First-principles data

Formula; Symmetry; Case; Theory; Remark; Result
Ru2PdNiSiGe3; P1; P1 order with 50% unlike pairs; r2SCAN meta-GGA; -; "average DOS within approximately ±0.4 eV of the Fermi level 0.333 states/eV per atom; energy difference ΔE with respect to the Cm ordered configuration -0.861 meV/atom"
SbGaNAs; Pmm2; -; vdW-DF-cx; doubtful; average DOS within approximately ±0.4 eV of the Fermi level 0.308 states/eV per atom
rhombohedral tin tungsten selenide Sn3WSe8; No. 166; -; r²SCAN+rVV10; doubtful: the average over energy may be far from the value at the Fermi level itself, and can even change the other way; average DOS within approximately ±0.4 eV of the Fermi level 0.415 states/eV per atom
La4Bi3Te; P2/c; +0.5% biaxial strain in the (100) plane; HSE06 hybrid DFT; -; "average DOS within approximately ±0.4 eV of the Fermi level 0.276 states/eV per atom; total energy per atom referenced to zero strain 0.439 meV/atom; mean in-plane stress σ∥ (positive = tensile) 0.393 GPa"